Computed values

r2SCANh run on Zn15MgBa8O24 in Fmm2 finished: volume per atom = 13.2 A^3/atom